We ran DFT (PBEsol) on the band of the bend of OH bonded to B (mixed with the B-O stretch of OH bonded to B; the lower in wavenumber of 2 such; one mode per cell) at the reacting site before the step B-O-H* + HfCl4 → B-O-HfCl3* + HCl (earlier: BCl3 binds at O-H and loses Cl as HCl, then H2O replaces the grafted group's Cl with OH, releasing HCl (twice)) on α-cristobalite SiO2(101) with 4.9 single silanols per nm² (1.6 nm² cell) (remark: not checked against measurements; rough, from few k-points) and found that its IR band intensity per simulation cell (sum over both field directions parallel to the surface) is 36 km/mol.
When the band of the umbrella of CH3 bonded to N (3 modes per cell) at the reacting site after the step N-H* + Hf(NEtMe)4 → N-Hf(NEtMe)3* + HNEtMe on dimerized Si(100)-(2×1) slab with one Si–NH2 and one Si–H bond per dimer (all Si–NH2 on the same side of the row) (1.2 nm² cell) is calculated with DFT (PBEsol) (remark: not checked against measurements; the product may have lower forms; rough, from few k-points), the IR band intensity per simulation cell (sum over both field directions parallel to the surface) is 14 km/mol.
When the band of the twist of CH2 bonded to C and Si (mixed with the rock of CH3 bonded to C; the lower in wavenumber of 2 such; one mode per cell) at the reacting site after the step N-H* + Si(nPr)Cl3 → N-Si(nPr)Cl2* + HCl on β-Si3N4(0001) with 6.0 NH2/nm² and 6.0 NH/nm² (1.5 nm² cell) is calculated with rev-vdW-DF2 (remark: not checked against measurements; the product may have lower forms), the out-of-plane IR intensity per cell is 18 km/mol.